DFT results

compound, system, functional, remark, C_Q (e²qQ/h) of ¹⁷O [MHz], ηQ
glassy InGaZnO4, "O atom (bonded to 1 In, 1 Ga and 2 Zn; 2.74 Å from the defect) at an O vacancy holding one H (charge +1; as H on metal; the missing O was bonded to 2 Ga and 2 Zn; nearest metals Zn at 1.7 Å, Ga at 1.7 Å, Ga at 2.3 Å, Zn at 2.6 Å and Zn at 3.6 Å)", r²SCAN, "such values missed their lab check; a learned potential made the glass; the sign means little, as η is near 1", 2.36, 0.97